Relaxed structures from a DFT study of S on O's site next to interstitial Cu in HfO2 (P21/c)

They can include metastable forms and reference structures, such as a clean host or a free molecule. Learned potentials proposed many of the starting structures, and made any amorphous part.

A periodic cell (CuHf48O95S, charge +2, net moment 1 μB), relaxed in HSE06:
145
Lattice="-4.2463 10.3485 -5.2284 4.2463 10.3485 5.2284 11.134 -5.1742 -5.2284" pbc="T T T"
Hf 7.745 7.667 -9.005
O 6.133 6.399 -7.939
O 6.673 9.134 -7.787
O 6.632 3.879 -7.665
Cu 8.947 5.243 -7.742
O 8.529 1.722 -7.038
O 3.373 6.907 -7.021
Hf 0.02 7.966 -6.79
Hf 5.113 7.967 -6.775
S 8.337 7.107 -6.646
Hf 2.264 10.546 -6.352
Hf 7.329 0.196 -6.32
Hf 2.215 5.38 -6.323
Hf 7.364 10.567 -6.324
O 8.953 4.321 -6.068
Hf 6.94 5.213 -6.088
O 3.967 9.489 -6.055
O 9.195 9.603 -6.093
O 9.055 -0.867 -6.033
O 3.956 4.322 -6.023
O -1.164 9.477 -6.004
O 0.676 11.659 -5.354
O 10.935 -3.814 -5.323
O 5.757 1.296 -5.35
O 10.891 1.336 -5.335
O 0.644 6.512 -5.347
O 10.929 6.548 -5.337
O 5.777 11.673 -5.348
O 10.917 11.713 -5.311
O 5.6 6.5 -5.248
O 1.196 8.991 -5.161
O 6.268 8.997 -5.138
O 6.106 3.742 -5.004
O 8.048 0.845 -4.416
O 2.88 5.978 -4.373
O 2.951 11.184 -4.422
O 8.067 11.192 -4.413
O -2.146 11.2 -4.278
O 7.881 5.826 -4.231
Hf -0.253 10.141 -4.25
Hf 4.691 10.117 -4.151
Hf 9.775 -0.189 -4.143
Hf 9.749 4.977 -4.115
Hf 9.79 10.133 -4.148
Hf 9.76 15.301 -4.121
Hf 4.57 4.939 -4.025
Hf 6.894 2.332 -3.656
Hf 12.02 2.39 -3.699
Hf 1.794 7.539 -3.695
Hf 6.879 7.532 -3.671
Hf 12.037 7.547 -3.687
Hf 1.839 12.736 -3.721
Hf 6.867 12.711 -3.718
Hf 11.991 12.705 -3.683
O 8.65 3.39 -3.456
O 8.635 8.571 -3.479
O 8.622 -1.724 -3.426
O 3.453 3.41 -3.372
O 3.512 8.605 -3.432
O -1.665 8.757 -3.366
O -1.581 13.791 -3.426
O 3.541 13.782 -3.438
O 8.604 13.773 -3.423
O 5.324 1.24 -2.717
O 10.46 1.269 -2.726
O 5.29 6.412 -2.672
O 10.433 6.427 -2.738
O 0.185 6.458 -2.716
O 0.218 11.627 -2.733
O 5.304 11.588 -2.728
O 10.446 11.593 -2.725
O 5.327 16.778 -2.738
O 5.821 -1.254 -2.529
O 0.679 3.932 -2.504
O 5.778 3.9 -2.459
O 10.924 3.94 -2.522
O 0.688 9.103 -2.541
O 5.805 9.077 -2.506
O 10.924 9.089 -2.516
O 5.818 14.267 -2.504
O 0.799 14.352 -2.536
O 7.651 1.723 -1.792
O 12.743 1.762 -1.798
O 2.502 6.908 -1.799
O 7.601 6.939 -1.766
O 12.762 6.897 -1.813
O 2.496 12.105 -1.794
O 7.583 12.053 -1.814
O 2.535 17.277 -1.823
O 2.485 1.701 -1.736
Hf -0.901 2.812 -1.542
Hf 4.222 2.789 -1.5
Hf 9.382 2.802 -1.533
Hf -0.861 7.925 -1.514
Hf 4.234 7.968 -1.517
Hf 9.348 7.972 -1.533
Hf 9.27 13.071 -1.521
Hf 4.246 13.153 -1.517
Hf -0.62 13.29 -1.504
Hf 1.318 0.18 -1.065
Hf 1.344 5.395 -1.086
Hf 6.46 5.382 -1.077
Hf 11.584 5.39 -1.092
Hf 6.429 10.539 -1.076
Hf 1.353 10.568 -1.077
Hf 1.389 15.816 -1.072
O 3.059 4.323 -0.806
O 8.193 4.316 -0.831
O 13.32 4.329 -0.805
O 3.049 9.48 -0.805
O 8.179 9.498 -0.83
O 3.08 14.686 -0.806
O 4.883 6.507 -0.091
O 10.01 6.504 -0.125
O 4.869 11.672 -0.103
O 5.358 3.825 0.117
O 10.499 3.838 0.097
O 0.232 3.888 0.083
O 0.17 9.03 0.08
O 5.357 9.014 0.118
O 10.488 9.005 0.093
O 0.328 14.242 0.122
O 5.373 14.171 0.116
O 0.243 19.39 0.164
O 2.062 6.048 0.814
O 7.19 6.023 0.821
O 12.309 6.037 0.802
O 2.074 11.21 0.812
O 7.185 11.213 0.812
O 2.124 16.474 0.807
Hf 3.801 4.988 1.082
Hf 8.93 4.97 1.07
Hf 3.787 10.134 1.096
Hf 8.914 10.133 1.069
Hf 3.815 15.313 1.081
Hf 6.023 7.548 1.522
Hf 11.145 7.552 1.516
Hf 5.988 12.694 1.546
O 2.611 8.633 1.812
O 7.745 8.631 1.796
O 2.619 13.818 1.806
O 4.445 6.46 2.522
O 4.434 11.595 2.52
O 4.93 9.103 2.752
Hf 3.343 7.981 3.709

A periodic cell (CuHf48O95S, charge +1), relaxed in HSE06:
145
Lattice="-4.2463 10.3485 -5.2284 4.2463 10.3485 5.2284 11.134 -5.1742 -5.2284" pbc="T T T"
Hf 7.761 7.627 -8.964
O 6.186 6.393 -7.957
O 6.644 9.176 -7.787
O 6.625 3.863 -7.694
O 8.523 1.719 -7.027
O 3.389 6.893 -7.03
Hf 0.022 7.964 -6.789
Hf 5.129 7.964 -6.769
S 8.219 7.32 -6.468
Hf 7.332 0.201 -6.316
Hf 2.216 5.379 -6.319
Hf 2.242 10.545 -6.331
Hf 7.367 10.591 -6.328
Hf 7.069 5.201 -6.178
O 9.256 9.742 -6.109
O 9.064 -0.864 -6.034
O 3.93 4.295 -6.022
O 8.982 4.295 -6.036
O -1.183 9.473 -6.036
O 3.947 9.47 -6.048
O 10.915 -3.817 -5.326
O 5.753 1.3 -5.343
O 10.894 1.34 -5.342
O 0.643 6.503 -5.349
O 5.635 6.464 -5.287
O 10.926 6.559 -5.323
O 0.656 11.659 -5.337
O 5.773 11.678 -5.349
O 10.937 11.742 -5.307
O 1.164 8.985 -5.158
O 6.145 3.757 -5.051
O 6.243 9.018 -5.129
O 8.044 0.839 -4.407
O 2.904 5.995 -4.391
O 2.948 11.192 -4.422
O 8.057 11.2 -4.404
O -2.151 11.218 -4.312
O 7.901 5.797 -4.211
Hf -0.363 10.095 -4.238
Hf 9.784 -0.188 -4.143
Hf 4.61 4.948 -4.07
Hf 9.752 4.959 -4.099
Hf 4.684 10.114 -4.149
Hf 9.798 10.17 -4.137
Hf 9.775 15.3 -4.13
Hf 6.89 2.337 -3.664
Hf 12.021 2.398 -3.705
Hf 1.785 7.537 -3.698
Hf 6.908 7.519 -3.715
Hf 12.036 7.55 -3.679
Hf 1.81 12.724 -3.721
Hf 6.864 12.718 -3.712
Hf 12.029 12.733 -3.681
O 8.648 8.59 -3.486
O 8.628 -1.734 -3.429
O 3.466 3.428 -3.38
O 8.653 3.371 -3.444
O 3.503 8.611 -3.427
O -1.627 8.66 -3.411
O -1.585 13.798 -3.395
O 3.518 13.778 -3.449
O 8.592 13.785 -3.424
O 5.319 1.24 -2.715
O 10.46 1.287 -2.729
O 0.198 6.442 -2.719
O 5.305 6.42 -2.696
O 10.437 6.431 -2.727
O 0.154 11.613 -2.697
O 5.299 11.59 -2.729
O 10.448 11.598 -2.717
O 5.328 16.776 -2.736
O 5.819 -1.256 -2.525
O 0.683 3.927 -2.496
O 5.788 3.904 -2.475
O 10.921 3.945 -2.515
O 0.705 9.1 -2.532
O 5.81 9.078 -2.513
O 10.932 9.092 -2.507
O 0.788 14.347 -2.528
O 5.797 14.265 -2.503
Cu -1.745 10.869 -2.182
O 2.496 1.707 -1.763
O 7.639 1.72 -1.787
O 12.728 1.799 -1.793
O 2.512 6.896 -1.802
O 7.607 6.945 -1.782
O 12.763 6.899 -1.806
O 2.477 12.094 -1.808
O 7.588 12.052 -1.817
O 2.536 17.27 -1.825
Hf -0.894 2.81 -1.53
Hf 4.225 2.791 -1.504
Hf 9.371 2.797 -1.531
Hf -0.876 7.955 -1.54
Hf 4.24 7.967 -1.529
Hf 9.352 7.977 -1.536
Hf 4.233 13.149 -1.524
Hf 9.283 13.081 -1.525
Hf -0.663 13.334 -1.473
Hf 1.316 0.206 -1.061
Hf 1.339 5.395 -1.082
Hf 6.463 5.391 -1.094
Hf 11.582 5.394 -1.087
Hf 6.433 10.54 -1.086
Hf 1.35 10.558 -1.064
Hf 1.385 15.817 -1.067
O 3.053 4.311 -0.791
O 8.192 4.324 -0.835
O 13.319 4.333 -0.809
O 3.057 9.482 -0.806
O 8.183 9.499 -0.832
O 3.074 14.676 -0.81
O 4.884 6.506 -0.101
O 10.007 6.507 -0.121
O 4.869 11.673 -0.111
O 5.362 3.83 0.113
O 10.491 3.843 0.102
O 0.245 3.864 0.105
O 0.194 9.036 0.089
O 5.363 9.013 0.113
O 10.488 9.005 0.098
O 5.369 14.171 0.115
O 0.323 14.25 0.139
O 0.244 19.402 0.147
O 2.064 6.05 0.821
O 7.19 6.03 0.81
O 12.313 6.036 0.803
O 2.079 11.214 0.814
O 7.186 11.212 0.806
O 2.114 16.436 0.812
Hf 3.799 4.985 1.084
Hf 8.92 4.968 1.071
Hf 3.796 10.137 1.095
Hf 8.915 10.132 1.071
Hf 3.812 15.308 1.086
Hf 6.021 7.551 1.52
Hf 11.152 7.55 1.52
Hf 6.004 12.704 1.542
O 2.617 8.638 1.805
O 7.748 8.625 1.791
O 2.625 13.809 1.81
O 4.444 6.463 2.517
O 4.44 11.602 2.517
O 4.933 9.109 2.744
Hf 3.351 7.991 3.707

A periodic cell (CuHf48O95S, charge -1), relaxed in HSE06:
145
Lattice="-4.2463 10.3485 -5.2284 4.2463 10.3485 5.2284 11.134 -5.1742 -5.2284" pbc="T T T"
Hf 7.771 7.543 -8.932
O 6.159 6.466 -7.949
O 6.595 3.956 -7.737
O 6.686 9.105 -7.727
O 8.7 1.403 -7.277
Cu 9.597 5.258 -6.956
O 3.375 6.906 -7.047
O 8.48 6.873 -7.002
Hf -0.01 8.001 -6.768
Hf 5.071 8.028 -6.762
Hf 5.069 2.805 -6.749
Hf 7.388 0.228 -6.334
Hf 2.188 5.388 -6.342
Hf 7.069 5.455 -6.262
Hf 2.214 10.585 -6.35
Hf 7.336 10.574 -6.312
O 9.043 -0.956 -5.974
O 3.86 4.289 -6.044
O -1.185 9.492 -6.039
O 3.932 9.505 -6.032
O 9.046 9.475 -6.012
S 8.493 3.504 -5.704
O 10.954 1.299 -5.372
O 5.8 1.351 -5.37
O 0.618 6.503 -5.382
O 0.661 11.667 -5.36
O 10.9 11.673 -5.352
O 10.899 -3.858 -5.325
O 5.651 6.571 -5.299
O 10.865 6.559 -5.306
O 5.779 11.675 -5.323
O 1.155 9.011 -5.177
O 6.022 3.913 -5.051
O 6.256 9.033 -5.111
O 2.923 6.024 -4.471
O 8.068 6.092 -4.48
O 2.983 11.235 -4.455
O 8.101 0.856 -4.42
O -2.168 11.207 -4.393
O 8.093 11.237 -4.432
Hf 9.814 -0.21 -4.151
Hf 4.58 4.963 -4.068
Hf 9.808 4.958 -4.072
Hf -0.426 10.107 -4.116
Hf 4.682 10.132 -4.136
Hf 9.803 10.145 -4.129
Hf 9.791 15.288 -4.142
Hf 1.807 7.547 -3.773
Hf 6.966 2.44 -3.73
Hf 12.03 2.355 -3.715
Hf 6.899 7.558 -3.677
Hf 12.034 7.552 -3.701
Hf 1.806 12.712 -3.713
Hf 6.886 12.715 -3.694
Hf 12.07 12.653 -3.73
O -1.517 8.431 -3.604
O 3.565 8.585 -3.457
O 8.607 -1.691 -3.401
O 3.43 3.471 -3.368
O 8.613 8.656 -3.394
O -1.662 13.824 -3.381
O 3.479 13.83 -3.367
O 8.573 13.816 -3.417
O 8.514 3.689 -3.129
O 5.346 1.286 -2.761
O 0.309 6.372 -2.79
O 0.256 11.697 -2.769
O 10.446 1.28 -2.735
O 5.347 6.423 -2.708
O 10.455 6.44 -2.707
O 5.318 11.594 -2.718
O 10.461 11.622 -2.733
O 5.328 16.8 -2.743
O 0.926 9.027 -2.6
O 5.812 -1.233 -2.531
O 0.669 3.885 -2.484
O 5.769 3.914 -2.457
O 10.934 3.917 -2.48
O 5.821 9.091 -2.483
O 10.936 9.096 -2.501
O 0.668 14.289 -2.502
O 5.786 14.258 -2.497
O 2.571 6.828 -1.852
O 2.509 1.689 -1.809
O 7.672 1.701 -1.848
O 12.78 1.695 -1.822
O 7.67 6.858 -1.819
O 12.781 6.857 -1.831
O 2.518 12.022 -1.82
O 7.633 12.04 -1.825
O 2.526 17.247 -1.839
Hf -0.73 7.925 -1.695
Hf -0.888 2.784 -1.516
Hf 4.24 2.778 -1.518
Hf 9.354 2.827 -1.47
Hf 4.223 7.971 -1.528
Hf 9.366 7.988 -1.517
Hf 4.208 13.122 -1.516
Hf -0.871 13.213 -1.515
Hf 1.34 0.194 -1.073
Hf 1.369 5.364 -1.102
Hf 6.462 5.38 -1.07
Hf 11.59 5.394 -1.075
Hf 1.245 10.518 -1.113
Hf 6.451 10.556 -1.073
Hf 1.35 15.749 -1.123
O 3.054 4.258 -0.767
O 13.294 4.28 -0.784
O 3.023 9.44 -0.797
O 8.17 9.473 -0.795
O 3.04 14.621 -0.811
O 8.128 4.25 -0.673
O 4.896 6.501 -0.112
O 10.016 6.502 -0.114
O 4.88 11.662 -0.101
O 0.257 3.821 0.12
O 5.363 3.84 0.134
O 10.487 3.851 0.132
O 5.354 9.023 0.117
O 10.487 9.015 0.103
O 0.237 14.209 0.107
O 5.343 14.176 0.122
O 0.241 19.354 0.122
O 0.265 9.02 0.164
O 2.081 16.358 0.7
O 2.11 6.06 0.785
O 7.207 6.076 0.808
O 12.335 6.063 0.796
O 2.054 11.227 0.778
O 7.217 11.248 0.789
Hf 3.802 4.956 1.091
Hf 8.91 4.963 1.118
Hf 3.755 10.13 1.071
Hf 8.944 10.161 1.072
Hf 3.789 15.292 1.069
Hf 6.024 7.568 1.522
Hf 11.144 7.559 1.516
Hf 5.993 12.7 1.542
O 2.601 8.639 1.832
O 7.737 8.671 1.806
O 2.607 13.811 1.825
O 4.449 6.445 2.491
O 4.433 11.585 2.506
O 4.922 9.09 2.735
Hf 3.357 7.975 3.701

A periodic cell (CuHf48O95S, charge +2, net moment 1 μB), relaxed in DD-r2SCAN (22% exact exchange):
145
Lattice="-4.2408 10.328 -5.2028 4.2408 10.328 5.2028 11.0645 -5.164 -5.2028" pbc="T T T"
Hf 7.684 7.656 -8.961
O 6.075 6.385 -7.892
O 6.625 9.121 -7.752
Cu 8.882 5.235 -7.702
O 6.587 3.877 -7.631
O 8.457 1.736 -6.987
O 3.322 6.92 -6.966
Hf 0.004 7.95 -6.758
Hf 5.07 7.953 -6.74
S 8.275 7.099 -6.6
Hf 7.275 0.195 -6.288
Hf 2.187 5.369 -6.293
Hf 2.236 10.527 -6.323
Hf 7.311 10.546 -6.293
Hf 6.884 5.205 -6.058
O 9.147 9.604 -6.079
O 9.009 -0.843 -6.02
O 3.94 4.342 -6.014
O 8.897 4.325 -6.04
O -1.164 9.476 -5.99
O 3.947 9.497 -6.046
O 10.859 -3.804 -5.29
O 5.71 1.298 -5.319
O 10.818 1.338 -5.303
O 0.622 6.506 -5.317
O 10.857 6.537 -5.306
O 0.656 11.644 -5.326
O 5.729 11.655 -5.316
O 10.844 11.694 -5.28
O 5.553 6.495 -5.216
O 1.181 8.975 -5.141
O 6.228 8.983 -5.117
O 6.064 3.733 -4.983
O 7.982 0.824 -4.372
O 2.91 11.142 -4.381
O 8.003 11.152 -4.373
O 2.837 5.946 -4.331
O -2.155 11.17 -4.251
O 7.816 5.8 -4.189
Hf -0.261 10.126 -4.231
Hf 9.719 -0.183 -4.121
Hf 9.689 4.973 -4.093
Hf 4.659 10.104 -4.129
Hf 9.734 10.119 -4.128
Hf 9.704 15.277 -4.102
Hf 4.537 4.936 -4.002
Hf 11.951 2.392 -3.681
Hf 1.775 7.531 -3.678
Hf 6.836 7.525 -3.656
Hf 11.968 7.537 -3.669
Hf 1.819 12.716 -3.706
Hf 6.824 12.693 -3.7
Hf 11.922 12.687 -3.663
Hf 6.85 2.335 -3.638
O 8.613 3.366 -3.454
O 8.599 8.538 -3.479
O 8.588 -1.741 -3.429
O 3.443 3.384 -3.376
O 3.501 8.569 -3.435
O -1.664 8.743 -3.352
O 3.53 13.736 -3.442
O 8.569 13.728 -3.424
O -1.57 13.751 -3.426
O 5.286 1.239 -2.7
O 10.397 1.267 -2.707
O 0.17 6.447 -2.699
O 5.252 6.401 -2.654
O 10.37 6.417 -2.718
O 0.203 11.602 -2.717
O 5.266 11.566 -2.709
O 10.383 11.573 -2.706
O 5.29 16.745 -2.72
O 5.793 -1.246 -2.522
O 0.677 3.929 -2.496
O 5.75 3.898 -2.452
O 10.871 3.938 -2.514
O 0.683 9.089 -2.532
O 5.776 9.065 -2.499
O 10.871 9.078 -2.509
O 5.789 14.244 -2.497
O 0.794 14.327 -2.529
O 7.594 1.748 -1.762
O 12.663 1.782 -1.77
O 2.47 6.922 -1.771
O 12.682 6.908 -1.785
O 2.463 12.106 -1.768
O 7.525 12.058 -1.783
O 2.506 17.265 -1.799
O 2.456 1.721 -1.712
O 7.546 6.95 -1.74
Hf -0.898 2.807 -1.532
Hf 4.2 2.784 -1.494
Hf 9.334 2.796 -1.524
Hf -0.861 7.911 -1.501
Hf 4.212 7.953 -1.509
Hf 9.301 7.957 -1.525
Hf 9.224 13.046 -1.511
Hf 4.223 13.127 -1.51
Hf -0.617 13.263 -1.498
Hf 1.31 0.182 -1.061
Hf 1.335 5.386 -1.083
Hf 6.427 5.372 -1.074
Hf 11.524 5.379 -1.088
Hf 1.344 10.547 -1.072
Hf 6.396 10.519 -1.072
Hf 1.379 15.785 -1.069
O 3.058 4.34 -0.824
O 8.168 4.333 -0.846
O 13.27 4.345 -0.82
O 3.049 9.487 -0.82
O 8.154 9.505 -0.847
O 3.079 14.678 -0.82
O 4.855 6.501 -0.086
O 9.956 6.496 -0.119
O 4.84 11.655 -0.098
O 5.34 3.821 0.111
O 10.456 3.831 0.092
O 0.239 3.88 0.078
O 0.178 9.015 0.076
O 5.339 8.998 0.112
O 10.444 8.987 0.088
O 5.356 14.145 0.109
O 0.335 14.214 0.117
O 0.25 19.352 0.159
O 2.042 6.019 0.827
O 7.145 5.994 0.833
O 12.237 6.005 0.818
O 2.054 11.171 0.826
O 7.139 11.172 0.826
O 2.109 16.432 0.816
Hf 3.789 4.986 1.077
Hf 8.892 4.966 1.066
Hf 3.775 10.12 1.092
Hf 8.876 10.12 1.064
Hf 3.803 15.29 1.076
Hf 5.998 7.54 1.513
Hf 11.096 7.543 1.508
Hf 5.963 12.676 1.537
O 2.619 8.599 1.785
O 7.73 8.595 1.767
O 2.626 13.776 1.781
O 4.426 6.447 2.514
O 4.415 11.573 2.514
O 4.923 9.089 2.733
Hf 3.341 7.965 3.692

A periodic cell (CuHf48O95S, charge +1), relaxed in DD-r2SCAN (22% exact exchange):
145
Lattice="-4.2408 10.328 -5.2028 4.2408 10.328 5.2028 11.0645 -5.164 -5.2028" pbc="T T T"
Hf 7.696 7.618 -8.919
O 6.13 6.38 -7.91
O 6.597 9.16 -7.753
O 6.579 3.86 -7.661
O 8.449 1.738 -6.973
O 3.339 6.902 -6.977
Hf 0.006 7.946 -6.754
Hf 5.085 7.948 -6.733
S 8.161 7.311 -6.419
Hf 7.278 0.198 -6.284
Hf 2.188 5.367 -6.289
Hf 2.213 10.525 -6.303
Hf 7.314 10.567 -6.297
Hf 7.017 5.192 -6.15
O 9.207 9.736 -6.094
O 9.019 -0.839 -6.022
O 3.912 4.31 -6.011
O 8.932 4.309 -6.019
O -1.18 9.475 -6.022
O 3.925 9.476 -6.039
O 10.843 -3.807 -5.292
O 5.706 1.301 -5.312
O 10.82 1.341 -5.31
O 0.62 6.494 -5.317
O 5.589 6.457 -5.256
O 10.854 6.545 -5.293
O 0.634 11.641 -5.308
O 5.726 11.659 -5.317
O 10.864 11.721 -5.275
O 1.151 8.967 -5.137
O 6.201 9.004 -5.106
O 6.105 3.748 -5.031
O 7.978 0.816 -4.364
O 2.907 11.151 -4.383
O 7.994 11.159 -4.365
O 2.863 5.964 -4.35
O -2.161 11.181 -4.273
O 7.837 5.77 -4.168
Hf -0.368 10.078 -4.216
Hf 9.727 -0.183 -4.122
Hf 9.694 4.956 -4.079
Hf 4.652 10.1 -4.127
Hf 9.743 10.153 -4.116
Hf 9.719 15.274 -4.109
Hf 4.579 4.943 -4.048
Hf 11.951 2.398 -3.686
Hf 1.767 7.527 -3.68
Hf 6.865 7.511 -3.698
Hf 11.968 7.538 -3.661
Hf 1.791 12.703 -3.705
Hf 6.821 12.697 -3.695
Hf 11.96 12.712 -3.662
Hf 6.847 2.339 -3.647
O 8.61 8.56 -3.481
O 8.595 -1.752 -3.432
O 8.617 3.346 -3.446
O 3.455 3.401 -3.383
O -1.614 8.624 -3.409
O 3.492 8.575 -3.429
O 3.508 13.733 -3.45
O 8.558 13.738 -3.426
O -1.576 13.756 -3.392
O 5.281 1.238 -2.697
O 10.398 1.283 -2.71
O 0.185 6.429 -2.7
O 5.267 6.408 -2.678
O 10.375 6.419 -2.708
O 0.145 11.591 -2.683
O 5.261 11.566 -2.71
O 10.385 11.574 -2.698
O 5.291 16.742 -2.717
O 5.791 -1.25 -2.517
O 0.68 3.923 -2.488
O 5.76 3.9 -2.468
O 10.868 3.941 -2.508
O 0.7 9.087 -2.523
O 5.782 9.063 -2.505
O 10.88 9.078 -2.499
O 5.771 14.24 -2.497
O 0.784 14.321 -2.521
Cu -1.757 10.858 -2.193
O 7.583 1.742 -1.759
O 12.649 1.816 -1.764
O 2.482 6.906 -1.774
O 12.683 6.908 -1.778
O 7.553 6.953 -1.756
O 2.448 12.093 -1.781
O 7.532 12.053 -1.788
O 2.507 17.258 -1.798
O 2.466 1.726 -1.736
Hf -0.89 2.803 -1.521
Hf 4.203 2.785 -1.497
Hf 9.324 2.79 -1.523
Hf -0.876 7.939 -1.529
Hf 4.22 7.95 -1.521
Hf 9.304 7.96 -1.527
Hf 4.212 13.121 -1.516
Hf 9.238 13.054 -1.516
Hf -0.657 13.303 -1.468
Hf 1.308 0.204 -1.056
Hf 1.329 5.384 -1.077
Hf 6.43 5.379 -1.09
Hf 11.523 5.381 -1.082
Hf 1.343 10.536 -1.06
Hf 6.4 10.518 -1.081
Hf 1.376 15.783 -1.062
O 3.051 4.325 -0.805
O 8.167 4.338 -0.849
O 13.27 4.347 -0.823
O 3.057 9.486 -0.82
O 8.156 9.503 -0.844
O 3.073 14.667 -0.823
O 4.857 6.497 -0.095
O 9.955 6.498 -0.114
O 4.841 11.654 -0.104
O 5.344 3.823 0.108
O 10.449 3.834 0.097
O 0.252 3.856 0.099
O 0.2 9.018 0.084
O 5.345 8.995 0.108
O 10.444 8.987 0.093
O 5.351 14.143 0.109
O 0.33 14.219 0.133
O 0.252 19.362 0.142
O 2.044 6.02 0.835
O 7.146 6 0.823
O 12.243 6.003 0.819
O 2.06 11.172 0.829
O 7.141 11.171 0.821
O 2.094 16.383 0.826
Hf 3.787 4.98 1.08
Hf 8.884 4.963 1.067
Hf 3.785 10.121 1.091
Hf 8.878 10.117 1.067
Hf 3.801 15.282 1.081
Hf 5.997 7.541 1.512
Hf 11.103 7.54 1.512
Hf 5.979 12.683 1.534
O 2.625 8.601 1.78
O 7.732 8.589 1.764
O 2.634 13.762 1.784
O 4.426 6.449 2.51
O 4.422 11.578 2.512
O 4.925 9.094 2.726
Hf 3.348 7.972 3.691

A periodic cell (CuHf48O95S, charge -1), relaxed in DD-r2SCAN (22% exact exchange):
145
Lattice="-4.2408 10.328 -5.2028 4.2408 10.328 5.2028 11.0645 -5.164 -5.2028" pbc="T T T"
Hf 7.706 7.532 -8.889
O 6.101 6.452 -7.903
O 6.552 3.948 -7.704
O 6.64 9.09 -7.693
O 8.638 1.406 -7.241
O 3.323 6.918 -6.99
O 8.417 6.865 -6.958
Cu 9.53 5.257 -6.928
Hf 5.028 2.799 -6.715
Hf -0.028 7.985 -6.733
Hf 5.028 8.011 -6.725
Hf 7.334 0.227 -6.303
Hf 2.157 5.376 -6.311
Hf 2.184 10.562 -6.317
Hf 7.281 10.552 -6.28
Hf 7.015 5.441 -6.23
O 8.992 -0.939 -5.954
O 3.844 4.31 -6.039
O -1.182 9.498 -6.03
O 3.912 9.51 -6.018
O 8.996 9.473 -5.997
S 8.44 3.499 -5.675
O 0.593 6.494 -5.351
O 10.824 -3.845 -5.293
O 10.879 1.302 -5.343
O 5.753 1.352 -5.339
O 10.785 6.54 -5.283
O 5.604 6.559 -5.267
O 0.637 11.649 -5.327
O 5.73 11.654 -5.289
O 10.824 11.653 -5.321
O 1.142 8.992 -5.156
O 6.218 9.013 -5.09
O 5.977 3.903 -5.027
O 8.04 0.849 -4.384
O 2.878 5.988 -4.429
O 8.009 6.071 -4.447
O -2.182 11.172 -4.36
O 2.941 11.192 -4.41
O 8.028 11.196 -4.392
Hf 9.757 -0.203 -4.13
Hf -0.435 10.091 -4.094
Hf 4.649 10.116 -4.114
Hf 9.746 10.129 -4.108
Hf 9.735 15.262 -4.121
Hf 4.548 4.959 -4.046
Hf 9.75 4.951 -4.045
Hf 1.791 7.536 -3.758
Hf 6.92 2.443 -3.707
Hf 11.959 2.357 -3.697
Hf 6.855 7.548 -3.659
Hf 11.964 7.541 -3.685
Hf 12.001 12.632 -3.715
Hf 1.784 12.693 -3.694
Hf 6.842 12.695 -3.674
O -1.501 8.395 -3.614
O 3.555 8.547 -3.46
O 8.569 -1.702 -3.397
O 3.42 3.445 -3.371
O 8.575 8.623 -3.392
O -1.651 13.783 -3.379
O 3.471 13.779 -3.369
O 8.539 13.769 -3.419
O 8.468 3.68 -3.109
O 0.3 6.359 -2.774
O 5.307 1.284 -2.742
O 10.379 1.28 -2.716
O 5.309 6.41 -2.688
O 10.391 6.428 -2.688
O 5.28 11.57 -2.698
O 10.398 11.6 -2.714
O 0.242 11.674 -2.749
O 5.29 16.767 -2.723
O 0.926 9.017 -2.593
O 5.783 -1.225 -2.523
O 0.663 3.881 -2.477
O 10.882 3.912 -2.471
O 5.793 9.077 -2.475
O 10.884 9.083 -2.493
O 5.759 14.234 -2.489
O 0.666 14.262 -2.497
O 5.74 3.91 -2.447
O 2.477 1.71 -1.783
O 7.617 1.717 -1.817
O 12.699 1.712 -1.796
O 2.542 6.837 -1.825
O 7.618 6.862 -1.793
O 12.701 6.864 -1.806
O 2.488 12.022 -1.79
O 7.576 12.04 -1.796
O 2.492 17.239 -1.81
Hf -0.729 7.915 -1.694
Hf -0.886 2.779 -1.508
Hf 4.216 2.771 -1.509
Hf 9.308 2.82 -1.457
Hf 4.202 7.954 -1.52
Hf 9.32 7.972 -1.508
Hf 4.187 13.095 -1.507
Hf -0.868 13.187 -1.509
Hf 1.33 0.193 -1.069
Hf 1.356 5.355 -1.098
Hf 6.428 5.367 -1.062
Hf 11.53 5.383 -1.067
Hf 1.24 10.498 -1.109
Hf 6.416 10.534 -1.067
Hf 1.34 15.717 -1.121
O 3.052 4.274 -0.782
O 13.242 4.294 -0.796
O 3.022 9.444 -0.81
O 8.144 9.477 -0.808
O 3.042 14.618 -0.83
O 8.1 4.261 -0.677
O 4.867 6.493 -0.106
O 9.961 6.493 -0.107
O 4.851 11.643 -0.094
O 0.264 3.815 0.115
O 5.343 3.832 0.13
O 10.446 3.844 0.129
O 5.336 9.006 0.113
O 10.445 8.998 0.099
O 5.325 14.148 0.116
O 0.244 14.177 0.1
O 0.248 19.316 0.115
O 0.268 9.004 0.155
O 2.057 16.305 0.708
O 2.088 6.032 0.798
O 7.159 6.044 0.828
O 12.265 6.035 0.812
O 2.033 11.189 0.791
O 7.172 11.207 0.804
Hf 3.788 4.953 1.085
Hf 8.872 4.958 1.116
Hf 3.743 10.115 1.068
Hf 8.907 10.147 1.068
Hf 3.775 15.27 1.064
Hf 5.998 7.559 1.515
Hf 11.094 7.551 1.51
Hf 5.967 12.681 1.534
O 2.607 8.605 1.807
O 7.721 8.635 1.779
O 2.612 13.769 1.799
O 4.428 6.432 2.483
O 4.412 11.562 2.499
O 4.911 9.076 2.715
Hf 3.353 7.958 3.683
